At the DFT-r2SCAN level, Tl5BiO4 (space group P-1) (no spin) shows a calculated density of 9.02 g/cm³ and a cohesive energy of 3.20 eV atom⁻¹.
According to r2SCAN+rVV10, Zr2SnS6 (space group P-3m1) has a cell volume per atom of 23 A^3/atom.
At the DFT-r2SCAN level, Na2GeO3 (space group C2/m) shows a heat of formation of -1.9 eV atom⁻¹.
According to r2SCAN+rVV10, from the elastic constants, NaH4BO4 (space group Pba2) has a polycrystalline P-wave velocity VP of 5.23 km s⁻¹, a S-wave velocity VS of the polycrystalline aggregate of 2.68 km s⁻¹ and a ΘD (elastic) of 442 K.
According to RPBE, Hg4SeS3 (space group Pm) (compare: mixture) has a volume V from the Hammer–Hansen–Nørskov functional (RPBE) of 48.49 A^3/atom and an E_form (GGA-RPBE) of -0.073 eV atom⁻¹.
At the DFT-r2SCAN level, SrBiCo2O6 (space group P1) shows a largest site-resolved magnetic moment of 2.63 μB, a Js of 0.51 T and a ferromagnetic stabilization energy relative to the lowest competing magnetic order of 12 meV per magnetic atom.
According to DFT-PBE, Co5H (space group I4/m) has a calculated density of 8.71 g/cm³, a formation energy with respect to competing phases of 40 meV per atom, a cohesive energy of 4.52 eV atom⁻¹ and a density of states at the Fermi level of 1.07 per eV per atom.
According to DFT-r2SCAN, ZnCuPt2 (space group Fm-3m) has a calculated density of 15.73 g/cm³, a formation energy with respect to competing phases of -7 meV per atom, a cohesive energy of 4.60 eV atom⁻¹ and a density of states at the Fermi level of 0.16 per eV per atom.